{"compound": "CdMoO6Te", "space_group": "P-42_1m", "method": "r2SCAN+rVV10", "lowest ω_opt(Γ) (< 0 if imaginary) [1/cm]": 46.04}